Calculated properties

* Mg$_{2}$ScPd$_{2}$ (C2/m): HSE12 volume per atom 17.7 Å3/atom
* Cd$_{2}$Hg$_{5}$Te$_{7}$ (R3m): Stillinger-Weber (force field) (remark: without LO-TO splitting) highest-frequency Γ mode without LO–TO splitting 198 1/cm
* PSeCl (P3m1), keeping the AsSeCl lattice: HSE06+D3 calculated E$_{g}$^dir 1.646 eV
* Ga$_{5}$AlP$_{4}$As$_{2}$ (P3m1), -1% [11$\bar{2}$0] uniaxial strain: HSE06 lowest optical phonon frequency at Γ (imaginary shown as negative) 45.03 1/cm
* Hf$_{3}$NiIr$_{2}$Cu$_{3}$Al$_{3}$ (Imm2): MACE-MPA-0 (machine-learned potential) transverse elastic wave velocity in the polycrystal 1.759 km/s, Debye temperature (elastic) 239.8 K
* Ca3SrTaNbO9 (P3m1): r2SCAN crystallographic density D$_{x}$ 4.601 g/cm3, ⟨d$_{NN}$⟩ 2.063 Å, length of lattice vector a 5.664 Å, length of lattice vector c 8.128 Å, average bond length from Ca to its 9 closest atoms 2.724 Å
* CoPt$_{3}$O$_{6}$ (Cmmm), P = 2 GPa: AM05+U+SOC (remark: not the ground state) maximum site-projected spin moment 2.773 Bohr magnetons, maximum on-site orbital magnetic moment (absolute value) 0.254 Bohr magnetons
* SrHgSn (P6$_{3}$mc), +1% [0001] uniaxial strain: HSE06 calculated band-gap energy 0.00 eV
* NiZn2Si (I4/mmm), on the lattice of NiCu2Si: r2SCAN ⟨d$_{NN}$⟩ 2.432 Å, ⟨d$_{NN}$⟩ (Zn site, 12-fold coordination) 2.510 Å
* LiHgBiF6 (P3), +0.5% uniaxial strain along [0001]: PBEsol static dielectric constant κ 30.3
* ZrHgTe$_{2}$ (R$\bar{3}$m): AM05 (remark: doubtful: it relaxed to a cell whose proportions differ from the given one's by over 8%) density of states within about 0.2 eV of the Fermi energy 0.290 states/eV per atom, ⟨v$_{F}$⟩ 5.213 10⁵ m/s
* hcp Cd (P6$_{3}$/mmc): PBEsol density of states within about 0.2 eV of the Fermi energy 0.218 states/eV per atom, ⟨v$_{F}$⟩ 14.28 10⁵ m/s, directionally averaged bare plasma frequency 8.044 eV, in-plane Drude plasma frequency 7.816 eV, Drude ħω_p (c-axis component) 8.483 eV, direction-averaged ρλ 11.96 10⁻¹⁶ Ω m²